Simulation summary

Compound	Space group	System	Functional	Remark	Heat of formation [eV per atom]
TaNi2P2 (tantalum nickel phosphide)	P-3m1	-	r²SCAN	-	-0.7
La6BiSbO6	Cm	-	BEEF-vdW	doubtful: it includes the strain energy of another functional's geometry	-2.9
intermetallic YPd2Zn3	P6/mmm	-	GGA-PBEsol	-	-0.6
ordered Sn0.5Si2.5C	Pmm2	-	r²SCAN	-	0.6
Heusler FeCo2In	Fm-3m	-	HSE	-	-0.1
intermetallic Zr2PdMn3Al2	P3m1	spin-polarized, FM	LDA	doubtful: it includes the strain energy of another functional's geometry	-0.1
Sr2PtCd3Ga4	P-4m2	-	r²SCAN	-	-0.4
intermetallic MgCoSn2	Cmcm	-	GGA-PBEsol	-	-0.2
LaRu3Ni2	P6/mmm	-	HSE	doubtful: it includes the strain energy of another functional's geometry	0.0
NbMo3S7Se	P3m1	-	SOGGA	doubtful: it includes the strain energy of another functional's geometry	-1.0
Cr6N (chromium nitride)	P-31m	-	TM	doubtful: it includes the strain energy of another functional's geometry	0.1
IrNiCu9Al	P3m1	-	r²SCAN	doubtful: it includes the strain energy of another functional's geometry	0.0
BaHfPb2O6 (barium hafnium lead oxide)	P4mm	-	GGA-PBEsol	-	-2.1
Bi2GaSbTe6	Cm	-	r²SCAN	doubtful: it includes the strain energy of another functional's geometry	-0.2
Na2FeRuO6 (sodium iron ruthenium oxide)	R-3	-	GGA-PBEsol	-	-1.3
Pt3ZnSb2 (platinum zinc antimonide)	Cmcm	-	SOGGA11	-	-0.5